DFT results

InGaZnO4 (indium gallium zinc oxide) (P2/m), F_O–N_O center, Ga and Zn ordered in rows, charge 0, on the O site with 2 Ga at 1.88 to 2.15 Å and 2 Zn at 1.97 Å and the O site with 2 Ga at 1.89 to 1.90 Å and 2 Zn at 1.99 to 2.34 Å
functional: r2SCAN
remark: such values missed their lab check, which had only other elements
initial-state chemical shift of the zinc 2p binding energy for one atom 1.6 Å from the centre of the defect, referenced to the perfect lattice: 0.07 eV
initial-state chemical shift of the gallium 2p binding energy for one atom 1.8 Å from the centre of the defect, referenced to the perfect lattice: -0.08 eV
initial-state chemical shift of the gallium 2p binding energy for one atom 2.7 Å from the centre of the defect, referenced to the perfect lattice: 0.43 eV
initial-state chemical shift of the zinc 2p binding energy for one atom 2.8 Å from the centre of the defect, referenced to the perfect lattice: 0.37 eV
initial-state chemical shift of the gallium 2p binding energy for one atom 2.9 Å from the centre of the defect, referenced to the perfect lattice: -0.26 eV
initial-state chemical shift of the zinc 2p binding energy for one atom 3.0 Å from the centre of the defect, referenced to the perfect lattice: -0.13 eV

gas-phase reaction CoCl2(tmeda) + SiH4 → CoHCl(tmeda) + SiH3Cl, tmeda: tetramethylethylenediamine
functional: PBE0-D3(BJ)
remark: not checked against measurements
heat of reaction at 298 K (ΔH, negative if exothermic): 95.1 kJ/mol
entropy of reaction at 298 K and 1 bar: 25 J/(mol K)